a-InZnO (In:Zn = 1:5), O atom (neighbours Zn at 1.96 Å (which has 4 O), Zn at 1.98 Å (4 O), Zn at 2.06 Å (5 O), In at 2.23 Å (6 O)), defect-free, quenched sample 3 by LAK ΔSCF on r2SCAN geometries (remark: not checked against measurements; a learned potential made the glass) => core-level O 1s binding-energy shift (relative to its element's mean in the defect-free film) -0.19 eV
Si(111):OH (one OH bound to each first-layer Si), etch step (*Si)3Si(OH) + HCl(g) → (*Si)3SiCl + H2O(g) (HCl replacing OH), 1.15 nm² cell by transition-state theory on HSE06-D3(BJ)//r2SCAN+rVV10 (remark: r2SCAN+rVV10 missed its lab check on barriers; a higher saddle may lie on the way; the saddle covers only a later part of the step) => log10 of the rate constant of crossing the barrier in s⁻¹ (from the adsorbed state, 25 °C) 1.0, log10 of the rate constant of crossing the barrier in s⁻¹ (from the adsorbed state, 250 °C) 6.1, log10 of the rate constant of crossing the barrier in s⁻¹ (from the adsorbed state, 600 °C) 8.8
amorphous In-Ga-Zn oxide (In:Ga:Zn = 1:3:6), Ga atom (bonded to 4 O; 3.41 Å from the defect) at interstitial H (charge -1; as a hydroxyl; nearest metals Zn at 2.5 Å, Zn at 2.6 Å, In at 2.7 Å, In at 2.8 Å and In at 3.1 Å) by LAK on r2SCAN geometries (remark: such values missed their lab check; a learned potential made the glass; metals trap two of the electrons, and in HSE06 such forms are almost never as stable as charge +1) => quadrupole coupling C_Q of ⁷¹Ga -22.2 MHz
amorphous In-Ga oxide (In:Ga = 1:5), In atom (bonded to 6 O; 3.57 Å from the defect) at interstitial H (charge -1; as H on metal; nearest metals Ga at 1.5 Å, Ga at 2.7 Å, Ga at 2.8 Å, Ga at 2.9 Å and Ga at 3.1 Å) by HSE06 on r2SCAN geometries (remark: such values missed their lab check, which had only other elements; a learned potential made the glass; usually not the lowest form at this charge) => quadrupole coupling C_Q of ¹¹⁵In 290 MHz
the reaction SiH2Cl2* → SiHCl2* + H* on Si-terminated C54-TiSi2(111) precovered with 3.7 N(CH3)2 per nm², 1.36 nm² cell by optB88-vdW//rev-vdW-DF2 (remark: the same calculation in rev-vdW-DF2 missed its lab check on clean surfaces' barriers; the layer rearranges into a higher form than its reference, and a lower one may exist; any barrier to entering the layer is left out) => energy of the transition state relative to the gas-phase reactant 0.02 eV
zinc-blende-type GaN alloyed with Mg and Ge at cation fractions of 25% and 25%, respectively, stress-free, one quasi-random Ga24Mg12Ge12N48 cell by r2SCAN (remark: not checked against measurements) => lattice constant a 4.530 Å
W_Si at the (211) twin boundary in C11b MoSi2, one solute atom per 0.85 nm² by PBEsol (remark: not checked against measurements) => Rice-Wang change in the work of separation per solute atom (negative if embrittling) (solute left where the cleavage finds it) 0.85 eV
4H-SiC, arsenic replacing silicon paired with fluorine replacing carbon, 4H polytype, charge 0, on the Si site with 4 C at 1.89 to 1.90 Å and the C site with 4 Si at 1.89 Å by r2SCAN => Bader charge of C (one atom 2.9 Å from the defect's centre, the lower in value of 2 sorts there) -2.75 e, Bader charge of C (one atom 2.9 Å from the defect's centre, the higher in value of 2 sorts there) -2.32 e, Bader charge of C (one atom 3.0 Å from the defect's centre) -2.75 e, Bader charge of C (one atom 3.3 Å from the defect's centre) -2.64 e, Bader charge of Si (one atom 3.4 Å from the defect's centre) 2.72 e, Bader charge of Si (one atom 3.5 Å from the defect's centre) 2.72 e
a single Ag adatom at a close-packed step of Au(100) by transition-state theory on PBEsol with r2SCAN+rVV10's prefactor (remark: the same calculation in r2SCAN+rVV10 missed its lab check on barriers; the prefactor is assumed, and may be tenfold off) => rate per path of descending the step by exchange (25 °C) 15 s⁻¹, rate per path of descending the step by exchange (100 °C) 2700 s⁻¹, rate per path of descending the step by exchange (250 °C) 1e+06 s⁻¹, rate per path of descending the step by exchange (400 °C) 2.8e+07 s⁻¹
Pt adatom on a freestanding 2H-MoSe2 monolayer by dielectric-dependent range-separated hybrid r2SCAN (remark: a charge is only barely stable; such values missed their lab check) => transition level above valence band (+1/0) 0.11 eV, transition level below conduction band (+1/0) 2.32 eV, transition level relative to the vacuum level (+1/0) -5.87 eV
CuAu-I ordered InGaAs2 [P-4m2], Zn on Ga's site next to interstitial H, In and Ga in alternate (001) planes (the real alloy is mostly random), charge 0, Cs symmetry by HSE06 at r2SCAN's lattice => bond length H-As (at the defect, 64-site cell, one k-point) 1.520 Å
InGaZnO4:B (R3m, 11.1% substitution on the Zn site, [B] = 1.4×10²¹ cm⁻³), crystal with Ga and Zn in separate layers, periodic array of neutral dopants, at the undoped r2SCAN lattice, site symmetry m, no spin-orbit coupling by TASK on r2SCAN geometries (remark: not checked against measurements; another form is close in energy, and other methods may prefer it) => Fermi level above the conduction band edge 1.237 eV
a free-standing (101) film of 6 cation layers cut from rutile (P42/mnm) GeO2, in-plane lattice relaxed, with areas as cut, bare by one-shot HSE06 on r2SCAN+rVV10 orbitals and geometries (remark: this method missed its lab check; the k-mesh can miss a band edge) => ionisation energy (from the bulk band edge, mean of both faces) 8.88 eV
rhombohedral YOF [#166], niobium replacing yttrium by r2SCAN with HSE06 band edges (remark: less sure for a partly filled d or f shell; the host's gap may be too narrow) => transition level above valence band (+2/+1) 3.83 eV, transition level below conduction band (+2/+1) 2.81 eV, transition level above valence band (+1/0) 4.26 eV, transition level below conduction band (+1/0) 2.38 eV
O-vacancy–2H complex near the interface of an orthorhombic Hf0.5Zr0.5O2(100) layer on amorphous SiO2, 5.7 Å into the amorphous SiO2 from interface 1 by r2SCAN (remark: one site in one model; this method missed its lab check) => Si-H bond length (charge state +2) 1.469 Å, harmonic Si-H stretch wavenumber (charge state +2) 2300 cm-1, anharmonic Si-H stretch wavenumber (charge state +2) 2236 cm-1, harmonic Si-D stretch wavenumber (charge state +2) 1655 cm-1, anharmonic Si-D stretch wavenumber (charge state +2) 1621 cm-1
C [Fd-3m], Sn on C's site next to interstitial H, charge +1, nearly C3v symmetry by r2SCAN => bond length H-C (at the defect) 1.032 Å, net spin moment 0 μB
GaAs, carbon replacing arsenic paired with silicon replacing gallium, charge 0, C3v symmetry, local vibrational mode: the highest of 4, shared by the defect's C and Si by RPBE at r2SCAN's lattice => harmonic wavenumber (64-site cell, one k-point) 656 cm-1
a single W adatom on Cu(111) with Co in a quarter of its top layer by transition-state theory on r2SCAN+rVV10 (remark: not checked against measurements; the adatom is metastable, as it's lower once it enters or rearranges the surface; the added element's arrangement is assumed; the prefactor is assumed, and may be tenfold off) => rate per path of exchange with a surface atom (25 °C) 1.5e-05 s⁻¹, rate per path of exchange with a surface atom (100 °C) 0.066 s⁻¹, rate per path of exchange with a surface atom (250 °C) 1000 s⁻¹, rate per path of exchange with a surface atom (400 °C) 220000 s⁻¹
diffusion of the pair of substitutional Mg and a vacancy on Si sites along the (110) twin boundary in MnP-type NiSi by r2SCAN (remark: not checked against measurements) => segregation energy from the same defect in bulk NiSi (negative if bound) -1.19 eV
gaseous SbCl2(OMe), name: dichloro(methoxo)antimony by G0W0@ωB97X-D3(BJ)//ωB97X-D3(BJ) (remark: not checked against measurements) => binding energy of occupied level 14 (counted from the highest, with levels of like energy grouped) 24.7 eV, binding energy of occupied level 15 (counted from the highest, with levels of like energy grouped) 25.5 eV, binding energy of occupied level 16 (counted from the highest, with levels of like energy grouped) 31.0 eV
a-InGaO (In:Ga = 3:1), O atom (bonded to 3 In and 1 Ga at 2.04 to 2.27 Å), defect-free, quenched sample 5 by LAK on r2SCAN geometries (remark: such values missed their lab check; a learned potential made the glass; the sign means little, as η is near 1) => quadrupole coupling C_Q of ¹⁷O 2.00 MHz
Ge, substitutional indium paired with fluorine in an interstitial position, at the measured lattice, charge 0, C1 but nearly Cs symmetry, atom: the defect's F, with 1 Ge and 1 In as neighbours by r2SCAN (remark: the cell may be too small) => bond angle Ge-F-In 132 degrees
polar orthorhombic (Pca21) HfO2 with Ag on 6.25% of the cation sites and compensating vacancies on 4.69% of the O sites, stress-free, one quasi-random Hf30Ag2O61 cell by PBEsol (remark: not checked against measurements) => lattice constant a 5.219 Å, lattice constant b 5.023 Å, lattice constant c 5.079 Å
a bilayer of GaSe-type GaInS2 (S-In-Ga-S from the bottom) on SnSe2 sliding from AbC AbbA to AbC BccB stacking, sites lettered from the bottom, anions in capitals, strained to a common lattice by rev-vdW-DF2 (remark: not checked against measurements; sensitive to the choice of valence shells) => interlayer binding energy (in AbC AbbA stacking) 16.85 meV/Å², sliding barrier (out of AbC AbbA stacking) 19.31 meV per unit cell, sliding barrier per area (out of AbC AbbA stacking) 1.558 meV/Å², sliding barrier (out of AbC BccB stacking) 13.21 meV per unit cell, peak interlayer shear stress (out of AbC AbbA stacking) 339 MPa
bilayer of MoSiGeN4 (N-Ge-N-Mo-N-Si-N from the bottom) on MoSi2N4 sliding from AbBcBbA BcCaCcB to AbBcBbA CaAbAaC stacking, sites lettered from the bottom, anions in capitals, strained to a common lattice by LDA (remark: not checked against measurements) => lattice constant 2.902 Å, change in the electrostatic potential step (vacuum above minus below) -228.1 mV, switchable 2D polarization (half the magnitude of the change in the vertical dipole per area) 1.010 pC/m, sliding barrier (out of AbBcBbA BcCaCcB stacking) 13.48 meV per unit cell, sliding barrier per area (out of AbBcBbA BcCaCcB stacking) 1.849 meV/Å², sliding barrier (out of AbBcBbA CaAbAaC stacking) 8.10 meV per unit cell
the reaction SiH2Cl2* → SiH2Cl* + Cl* on Co/Si-terminated CoSi(100) precovered with 3.4 CO per nm², 1.17 nm² cell by rev-vdW-DF2 (remark: the barrier may be too high, as the path starts above the reactants' lowest state) => Si-Cl distance in the transition state (breaking bond) 2.63 Å, magnitude of the transition state's imaginary frequency (rigid slab) 74 cm-1, net Bader charge on the adsorbate in the transition state -0.36 e, zero-point correction to the forward barrier -0.02 eV
step Al(CH3)3I* + Cu* -> Al(CH3)2I* + Cu(CH3)* over Al/Cu-terminated θ CuAl2(101) by optB88-vdW//rev-vdW-DF2 (remark: the same calculation in rev-vdW-DF2 missed its lab check; the saddle is only one stage's, and another may be higher; DFT didn't follow the whole path) => activation barrier from the separately adsorbed reactants 0.56 eV
hcp Ru (11-24)[1-100] symmetrical tilt grain boundary containing Mn, substituting for Ru, 3.1 solute atoms per nm² by PBEsol + Landauer transport (remark: the same calculation in r2SCAN missed its lab check on pure metals' clean boundaries; what a magnetic solute adds depends strongly on the functional; may not be converged) => specific resistance added to the clean boundary's -0.066 fΩ m², specific resistance 0.676 fΩ m², mean electron reflection probability 54.2 %, Landauer conductance per area 0.8023 ×10¹⁵ S/m²
dissociation of adsorbed CH3OH into adsorbed CH3O and H on Mo(110) at an EtCp precoverage of 2.3 nm⁻², 1.75 nm² cell by harmonic transition-state theory on optB88-vdW//rev-vdW-DF2 (remark: the same calculation in rev-vdW-DF2 missed its lab check on clean surfaces' barriers) => log10 of the forward rate constant in s⁻¹ (200 °C) 9.3, log10 of the forward rate constant in s⁻¹ (300 °C) 9.8, log10 of the forward rate constant in s⁻¹ (400 °C) 10.1, log10 of the backward rate constant in s⁻¹ (300 °C, per site at unit coverages) -2.1, log10 of the reaction probability per collision from the gas (300 °C, if the layer doesn't block it) -1.5
Al3GaP4 [#215], germanium replacing aluminum, an ordered alloy by HSE06 => distance from the Ge atom to its nearest neighbour, P (charge +1) 2.35 Å, displacement of the Ge atom from the lattice site (charge +1) 0.01 Å
La,Cl-codoped monoclinic ZrO2 (P21/c) with La on 6.25% of cation sites and Cl on 3.12% of anion sites, stress-free, one quasi-random Zr30La2O62Cl2 cell by HSE06 on r2SCAN+rVV10 geometries (remark: not checked against measurements) => highest filled level relative to the polar Pca21 phase's (aligned at the anions) -0.01 eV, lowest empty level relative to the polar Pca21 phase's (aligned at the anions) -0.14 eV
Ga2O3 in the amorphous phase, O atom (bonded to 4 Ga; 2.59 Å from the defect) at an O vacancy (charge +2; the missing O was bonded to 3 Ga; nearest metals Ga at 1.9 Å, Ga at 1.9 Å, Ga at 2.0 Å, Ga at 3.1 Å and Ga at 3.2 Å) by HSE06 on r2SCAN geometries (remark: such values missed their lab check; a learned potential made the glass) => quadrupole coupling C_Q of ¹⁷O -3.95 MHz